* SnSe5 (C2/m), sheet, 1 layer: HSE06+D3 cleavage energy 0.23 J/m²